First-principles data

| crystal | symmetry | system | theory | remark | result |
|---|---|---|---|---|---|
| Ga2InBaGe | C2, no. 5 | (100) face, 7.2 Å thick film | DFT (PBEsol) | doubtful | mean density of states in a window of roughly ±0.2 eV centred on EF 0.364 states/eV per atom |
| ReMn3Ca2O16 | Cm, no. 8 | - | GAM | doubtful: it includes the strain energy of another functional's geometry | ΔHf -1.30 eV/atom |